According to scalar-relativistic r2SCAN, the isolated neutral Ba–Au diatomic system (energies in the center-of-mass system, classical scattering by the repulsive branch of the lowest state identified) (remark: not checked against measurements) has a momentum-transfer cross section (at 100 eV) of 5.81 Å², a momentum-transfer cross section (at 300 eV) of 3.88 Å², a momentum-transfer cross section (at 1000 eV) of 2.30 Å² and a momentum-transfer cross section (at 3000 eV) of 1.29 Å².

At the scalar-relativistic r2SCAN level, an isolated pair of neutral Fe and Os atoms (lowest electronic state found, classical scattering by the repulsive part of the potential, by centre-of-mass energy) (remark: not checked against measurements) shows a momentum-transfer cross section (at 100 eV) of 3.92 Å², a momentum-transfer cross section (at 300 eV) of 2.63 Å², a momentum-transfer cross section (at 1000 eV) of 1.55 Å² and a momentum-transfer cross section (at 3000 eV) of 0.869 Å².

According to scalar-relativistic CCSD(T), an isolated pair of neutral O and Re atoms (lowest electronic state found, classical scattering by the repulsive part of the potential, by centre-of-mass energy) (remark: not checked against measurements) has a momentum-transfer cross section (at 100 eV) of 2.72 Å², a momentum-transfer cross section (at 300 eV) of 1.73 Å², a momentum-transfer cross section (at 1000 eV) of 0.922 Å² and a momentum-transfer cross section (at 3000 eV) of 0.450 Å².

According to scalar-relativistic r2SCAN, an isolated pair of neutral Sc and Se atoms (lowest electronic state found, classical scattering by the repulsive part of the potential, by centre-of-mass energy) (remark: not checked against measurements) has a momentum-transfer cross section (at 100 eV) of 3.96 Å², a momentum-transfer cross section (at 300 eV) of 2.37 Å², a momentum-transfer cross section (at 1000 eV) of 1.17 Å² and a momentum-transfer cross section (at 3000 eV) of 0.578 Å².

At the scalar-relativistic PBE0 level, the isolated neutral Ar–Pb diatomic system (energies in the center-of-mass system, classical scattering by the repulsive branch of the lowest state identified) (remark: not checked against measurements) shows a momentum-transfer cross section (at 100 eV) of 4.92 Å², a momentum-transfer cross section (at 300 eV) of 2.95 Å², a momentum-transfer cross section (at 1000 eV) of 1.57 Å² and a momentum-transfer cross section (at 3000 eV) of 0.802 Å².

According to scalar-relativistic PBE0, an isolated pair of neutral K and Cr atoms (lowest electronic state found, classical scattering by the repulsive part of the potential, by centre-of-mass energy) (remark: not checked against measurements) has a momentum-transfer cross section (at 100 eV) of 3.28 Å², a momentum-transfer cross section (at 300 eV) of 1.87 Å², a momentum-transfer cross section (at 1000 eV) of 0.958 Å² and a momentum-transfer cross section (at 3000 eV) of 0.447 Å².

According to scalar-relativistic Hartree-Fock, the isolated neutral Br–Sb diatomic system (energies in the center-of-mass system, classical scattering by the repulsive branch of the lowest state identified) (remark: not checked against measurements) has a momentum-transfer cross section (at 100 eV) of 5.20 Å², a momentum-transfer cross section (at 300 eV) of 3.21 Å², a momentum-transfer cross section (at 1000 eV) of 1.78 Å² and a momentum-transfer cross section (at 3000 eV) of 0.926 Å².

At the scalar-relativistic PBE0 level, the isolated neutral Br–Br diatomic system (energies in the center-of-mass system, classical scattering by the repulsive branch of the lowest state identified) (remark: not checked against measurements) shows a momentum-transfer cross section (at 100 eV) of 4.48 Å², a momentum-transfer cross section (at 300 eV) of 2.73 Å², a momentum-transfer cross section (at 1000 eV) of 1.45 Å² and a momentum-transfer cross section (at 3000 eV) of 0.763 Å².

According to scalar-relativistic r2SCAN, the isolated neutral Ru–Ag diatomic system (energies in the center-of-mass system, classical scattering by the repulsive branch of the lowest state identified) (remark: not checked against measurements) has a momentum-transfer cross section (at 100 eV) of 4.88 Å², a momentum-transfer cross section (at 300 eV) of 3.14 Å², a momentum-transfer cross section (at 1000 eV) of 1.82 Å² and a momentum-transfer cross section (at 3000 eV) of 1.00 Å².

At the scalar-relativistic PBE0 level, the isolated neutral Xe–W diatomic system (energies in the center-of-mass system, classical scattering by the repulsive branch of the lowest state identified) (remark: not checked against measurements) shows a momentum-transfer cross section (at 100 eV) of 5.99 Å², a momentum-transfer cross section (at 300 eV) of 3.82 Å², a momentum-transfer cross section (at 1000 eV) of 2.16 Å² and a momentum-transfer cross section (at 3000 eV) of 1.21 Å².

At the scalar-relativistic Hartree-Fock level, the isolated neutral Br–Sr diatomic system (energies in the center-of-mass system, classical scattering by the repulsive branch of the lowest state identified) (remark: not checked against measurements) shows a momentum-transfer cross section (at 100 eV) of 5.13 Å², a momentum-transfer cross section (at 300 eV) of 2.99 Å², a momentum-transfer cross section (at 1000 eV) of 1.52 Å² and a momentum-transfer cross section (at 3000 eV) of 0.801 Å².

According to scalar-relativistic LDA, the isolated neutral Sb–La diatomic system (energies in the center-of-mass system, classical scattering by the repulsive branch of the lowest state identified) (remark: not checked against measurements) has a momentum-transfer cross section (at 100 eV) of 6.14 Å², a momentum-transfer cross section (at 300 eV) of 3.82 Å², a momentum-transfer cross section (at 1000 eV) of 2.12 Å² and a momentum-transfer cross section (at 3000 eV) of 1.13 Å².

At the scalar-relativistic Hartree-Fock level, the isolated neutral Zr–Xe diatomic system (energies in the center-of-mass system, classical scattering by the repulsive branch of the lowest state identified) (remark: not checked against measurements) shows a momentum-transfer cross section (at 100 eV) of 6.14 Å², a momentum-transfer cross section (at 300 eV) of 3.70 Å², a momentum-transfer cross section (at 1000 eV) of 1.94 Å² and a momentum-transfer cross section (at 3000 eV) of 1.04 Å².

At the scalar-relativistic Hartree-Fock level, the isolated neutral Se–Kr diatomic system (energies in the center-of-mass system, classical scattering by the repulsive branch of the lowest state identified) (remark: not checked against measurements) shows a momentum-transfer cross section (at 100 eV) of 4.61 Å², a momentum-transfer cross section (at 300 eV) of 2.76 Å², a momentum-transfer cross section (at 1000 eV) of 1.46 Å² and a momentum-transfer cross section (at 3000 eV) of 0.764 Å².

At the scalar-relativistic PBE0 level, an isolated pair of neutral F and Nb atoms (lowest electronic state found, classical scattering by the repulsive part of the potential, by centre-of-mass energy) (remark: not checked against measurements) shows a momentum-transfer cross section (at 100 eV) of 2.68 Å², a momentum-transfer cross section (at 300 eV) of 1.65 Å², a momentum-transfer cross section (at 1000 eV) of 0.845 Å² and a momentum-transfer cross section (at 3000 eV) of 0.383 Å².

According to scalar-relativistic r2SCAN, the isolated neutral Cu–Re diatomic system (energies in the center-of-mass system, classical scattering by the repulsive branch of the lowest state identified) (remark: not checked against measurements) has a momentum-transfer cross section (at 100 eV) of 4.20 Å², a momentum-transfer cross section (at 300 eV) of 2.73 Å², a momentum-transfer cross section (at 1000 eV) of 1.59 Å² and a momentum-transfer cross section (at 3000 eV) of 0.901 Å².

According to scalar-relativistic ωB97M-V, the isolated neutral Co–Hf diatomic system (energies in the center-of-mass system, classical scattering by the repulsive branch of the lowest state identified) (remark: not checked against measurements) has a momentum-transfer cross section (at 100 eV) of 3.84 Å², a momentum-transfer cross section (at 300 eV) of 2.56 Å², a momentum-transfer cross section (at 1000 eV) of 1.52 Å² and a momentum-transfer cross section (at 3000 eV) of 0.852 Å².

According to scalar-relativistic Hartree-Fock, the isolated neutral Sr–Sn diatomic system (energies in the center-of-mass system, classical scattering by the repulsive branch of the lowest state identified) (remark: not checked against measurements) has a momentum-transfer cross section (at 100 eV) of 5.53 Å², a momentum-transfer cross section (at 300 eV) of 3.34 Å², a momentum-transfer cross section (at 1000 eV) of 1.84 Å² and a momentum-transfer cross section (at 3000 eV) of 0.968 Å².

According to scalar-relativistic CCSD(T), the isolated neutral In–Re diatomic system (energies in the center-of-mass system, classical scattering by the repulsive branch of the lowest state identified) (remark: not checked against measurements) has a momentum-transfer cross section (at 100 eV) of 5.59 Å².

At the scalar-relativistic ωB97M-V level, an isolated pair of neutral V and Au atoms (lowest electronic state found, classical scattering by the repulsive part of the potential, by centre-of-mass energy) (remark: not checked against measurements) shows a momentum-transfer cross section (at 100 eV) of 4.34 Å², a momentum-transfer cross section (at 300 eV) of 2.77 Å², a momentum-transfer cross section (at 1000 eV) of 1.58 Å² and a momentum-transfer cross section (at 3000 eV) of 0.857 Å².

At the scalar-relativistic r2SCAN level, the isolated neutral Kr–Mo diatomic system (energies in the center-of-mass system, classical scattering by the repulsive branch of the lowest state identified) (remark: not checked against measurements) shows a momentum-transfer cross section (at 100 eV) of 4.91 Å², a momentum-transfer cross section (at 300 eV) of 3.05 Å², a momentum-transfer cross section (at 1000 eV) of 1.61 Å² and a momentum-transfer cross section (at 3000 eV) of 0.842 Å².

At the scalar-relativistic Hartree-Fock level, the isolated neutral Cd–Xe diatomic system (energies in the center-of-mass system, classical scattering by the repulsive branch of the lowest state identified) (remark: not checked against measurements) shows a momentum-transfer cross section (at 100 eV) of 5.76 Å², a momentum-transfer cross section (at 300 eV) of 3.69 Å², a momentum-transfer cross section (at 1000 eV) of 2.10 Å² and a momentum-transfer cross section (at 3000 eV) of 1.12 Å².

At the scalar-relativistic CCSD(T) level, the isolated neutral Cl–Pb diatomic system (energies in the center-of-mass system, classical scattering by the repulsive branch of the lowest state identified) (remark: not checked against measurements; less sure, as one determinant describes the pair poorly) shows a momentum-transfer cross section (at 3000 eV) of 0.779 Å².

According to scalar-relativistic Hartree-Fock, the isolated neutral Kr–Tl diatomic system (energies in the center-of-mass system, classical scattering by the repulsive branch of the lowest state identified) (remark: not checked against measurements) has a momentum-transfer cross section (at 100 eV) of 5.55 Å², a momentum-transfer cross section (at 300 eV) of 3.48 Å², a momentum-transfer cross section (at 1000 eV) of 1.97 Å² and a momentum-transfer cross section (at 3000 eV) of 1.07 Å².

At the scalar-relativistic MP2 level, the isolated neutral V–Ni diatomic system (energies in the center-of-mass system, classical scattering by the repulsive branch of the lowest state identified) (remark: not checked against measurements; less sure, as one determinant describes the pair poorly; far from CCSD(T), as second order isn't enough) shows a momentum-transfer cross section (at 100 eV) of 2.97 Å², a momentum-transfer cross section (at 300 eV) of 1.87 Å², a momentum-transfer cross section (at 1000 eV) of 1.02 Å² and a momentum-transfer cross section (at 3000 eV) of 0.531 Å².

According to scalar-relativistic Hartree-Fock, an isolated pair of neutral Ba and Tl atoms (lowest electronic state found, classical scattering by the repulsive part of the potential, by centre-of-mass energy) (remark: not checked against measurements) has a momentum-transfer cross section (at 100 eV) of 6.46 Å², a momentum-transfer cross section (at 300 eV) of 4.11 Å², a momentum-transfer cross section (at 1000 eV) of 2.38 Å² and a momentum-transfer cross section (at 3000 eV) of 1.32 Å².

At the scalar-relativistic MP2 level, an isolated pair of neutral S and Xe atoms (lowest electronic state found, classical scattering by the repulsive part of the potential, by centre-of-mass energy) (remark: not checked against measurements) shows a momentum-transfer cross section (at 100 eV) of 4.74 Å², a momentum-transfer cross section (at 300 eV) of 2.80 Å² and a momentum-transfer cross section (at 1000 eV) of 1.38 Å².

At the scalar-relativistic PBE0 level, the isolated neutral Se–Pt diatomic system (energies in the center-of-mass system, classical scattering by the repulsive branch of the lowest state identified) (remark: not checked against measurements) shows a momentum-transfer cross section (at 100 eV) of 4.75 Å², a momentum-transfer cross section (at 300 eV) of 3.17 Å², a momentum-transfer cross section (at 1000 eV) of 1.80 Å² and a momentum-transfer cross section (at 3000 eV) of 0.999 Å².

At the scalar-relativistic PBE0 level, the isolated neutral C–In diatomic system (energies in the center-of-mass system, classical scattering by the repulsive branch of the lowest state identified) (remark: not checked against measurements) shows a momentum-transfer cross section (at 100 eV) of 2.68 Å², a momentum-transfer cross section (at 300 eV) of 1.54 Å², a momentum-transfer cross section (at 1000 eV) of 0.747 Å² and a momentum-transfer cross section (at 3000 eV) of 0.325 Å².

At the scalar-relativistic CCSD(T) level, an isolated pair of neutral Kr and W atoms (lowest electronic state found, classical scattering by the repulsive part of the potential, by centre-of-mass energy) (remark: not checked against measurements) shows a momentum-transfer cross section (at 100 eV) of 5.11 Å², a momentum-transfer cross section (at 300 eV) of 3.23 Å² and a momentum-transfer cross section (at 1000 eV) of 1.80 Å².

At the scalar-relativistic ωB97M-V level, the isolated neutral C–Tl diatomic system (energies in the center-of-mass system, classical scattering by the repulsive branch of the lowest state identified) (remark: not checked against measurements) shows a momentum-transfer cross section (at 100 eV) of 2.93 Å², a momentum-transfer cross section (at 300 eV) of 1.73 Å², a momentum-transfer cross section (at 1000 eV) of 0.870 Å² and a momentum-transfer cross section (at 3000 eV) of 0.403 Å².

According to scalar-relativistic PBE0, the isolated neutral Mg–Cr diatomic system (energies in the center-of-mass system, classical scattering by the repulsive branch of the lowest state identified) (remark: not checked against measurements) has a momentum-transfer cross section (at 100 eV) of 3.02 Å², a momentum-transfer cross section (at 300 eV) of 1.64 Å², a momentum-transfer cross section (at 1000 eV) of 0.735 Å² and a momentum-transfer cross section (at 3000 eV) of 0.334 Å².